DFT results

[Meep, on r2SCAN with the gap of HSE06] AgGe2AsP2 (Cmc21, #36): wire-grid extinction ratio at 365 nm = 38.9 dB, wire-grid transmittance at 365 nm = 62 %
[HSE] LuBiB15C11N15H26Te3 (P1, #1): calculated least direct gap = 1.79 eV
[r2SCAN+rVV10] Pb7Sb2F20 (C2/m, #12): shear modulus = 21 GPa, Young's modulus = 56 GPa
[r²SCAN] Ba4Bi2Cd2O10(O2) (Cm): calculated least direct gap = 0.88 eV
[r²SCAN] Zr7N6H2 (R-3m, #166): shear modulus = 132 GPa, Young's modulus = 333 GPa
[r²SCAN] TaBO4 (I41/a, #88): formation energy = -2.7 eV/atom
[r2SCAN with the coupling to phonons] LaB12 (Fm-3m, #225), spin-orbit: if heavy: Sommerfeld coefficient γ in r2SCAN, with any correction for spin-orbit coupling = 4.72 mJ/(mol K²)
[DD-RSH-CAM with spin-orbit coupling] LaAlN2 (Pna21, #33): calculated band gap = 3.2 eV
[r²SCAN] (21-30)-oriented Si5C2N4 surface (P31m, #157) (remark: may be polar): surface energy = 3.0 J/m2
[r2SCAN+rVV10] Si4B30As4P (P-1): shear modulus = 138 GPa, Young's modulus = 325 GPa
[r2SCAN+rVV10, for the best-conducting or the mean polarisation] Mg2NiCuSnSb (R3m) (remark: above a zero of ε1 at 2.05 eV that is too damped to count): energy of the lowest plasmon for the best-conducting or the mean polarisation = 14.83 eV
[r²SCAN] AlSiCN (P3m1): volume = 10 Å³/atom